Simulation summary

We ran RPBE on the (100) surface plane of SnFeMn2 [Ama2] (4.2 Å film) and found that its net spin moment is 2.30 μB per atom.

When Zn2CuAs2O8 [P-1] is calculated with r2SCAN+D3(BJ), the net spin moment is 0.08 μB per atom.

We ran PBE on TaVZr2C2N2 [Pm] and found that its net spin moment is 0.12 μB per atom.

We ran PBE on CuAgCeGe2 [I-4m2] and found that its net spin moment is 0.16 μB per atom.

We ran PBEsol on the (110) surface plane of AgCo [P4/nmm] (3.9 Å film) and found that its net spin moment is 0.94 μB per atom.

When HfV3O8 [Pmmm] is calculated with PBEsol, the net spin moment is 0.25 μB per atom.

We ran r2SCAN on inverse perovskite InSm3N and found that its net spin moment is 3.33 μB per atom.

We ran LDA on ZnMnTe2 [P-3m1] and found that its net spin moment is 1.16 μB per atom.

We ran LDA on the (100) surface of MnSnGe [P4/nmm] (10.8 Å film) (remark: not the ground state) and found that its net spin moment is 0.84 μB per atom.

When VNbRu2O8 [Immm] is calculated with PBEsol, the net spin moment is 0.09 μB per atom.

We ran PBE on FeMgB4 [P6/mmm] and found that its net spin moment is 0.38 μB per atom.

When CrMgK2F6 [I4/mmm] is calculated with HSE06, the net spin moment is 0.40 μB per atom.